When the band of the Si-O stretch of OH bonded to Si (one mode per cell) at the reacting site after the step O-H* + GaMe3 → O-GaMe2* + CH4 on (101) surface of α-cristobalite SiO<sub>2</sub> with 4.9 Q³ silanols/nm² (supercell cross-section 1.6 nm²) is calculated with r²SCAN+rVV10 (remark: such values missed their lab check in r2SCAN+rVV10; the product may have lower forms), the harmonic frequency ω is 921 cm-1 and the vibrational wavenumber in the harmonic approximation with hydrogen exchanged for deuterium is 925 cm-1.